First-principles data

r2SCAN+U predicts that ordered aeschynite-type FeO₆WY has a magnetic moment of 0.00 μB/atom.
r2SCAN meta-GGA gives Fe₆GeTe₃ [No. 176] a magnetic moment of 1.54 μB/atom.
r2SCAN meta-GGA gives KLa₄SiTe₄ [No. 166] a magnetic moment of 0.00 μB/atom.
r2SCAN meta-GGA predicts that Ir₂Mn₃Rh₂ [No. 139] has a magnetic moment of 0.00 μB/atom.
r2SCAN meta-GGA predicts that BaTa12S8 [C2] has a magnetic moment of 0.00 μB/atom.
r2SCAN meta-GGA predicts that FeN₂Si [No. 9] has a magnetic moment of 0.00 μB/atom.
r2SCAN meta-GGA gives BaLa₃Sb₃ [No. 161] (remark: the magnetic order is undecided) a magnetic moment of 0.16 μB/atom.
r2SCAN meta-GGA predicts that Ag₂GeS₄Sr [No. 121] has a magnetic moment of 0.00 μB/atom.
r2SCAN meta-GGA gives Pd2B [Pa-3] a magnetic moment of 0.00 μB/atom.
DFT (PBEsol) predicts that CuIrMg [No. 74] has a magnetic moment of 0.00 μB/atom.
HSEsol gives MgSeTeZn [No. 160] a magnetic moment of 0.00 μB/atom.
r2SCAN+rVV10 gives Ba₃HgSe₂Te₂ [No. 12] a magnetic moment of 0.00 μB/atom.
r2SCAN meta-GGA gives Cu31Zn6Ga14 [R3m] a magnetic moment of 0.00 μB/atom.
r2SCAN meta-GGA gives CsRbSn2P2 [Pmc21] a magnetic moment of 0.00 μB/atom.
r2SCAN meta-GGA predicts that GaSe₂Sn₃Te₂Zr₄ [No. 6] has a magnetic moment of 0.00 μB/atom.
r2SCAN meta-GGA gives AlIr₄Ti₃ [No. 139] a magnetic moment of 0.00 μB/atom.